First-principles data

Tl12NFBr8 in P4/m; GGA-PBE; mh* (harmonic average over directions) 0.452 mₑ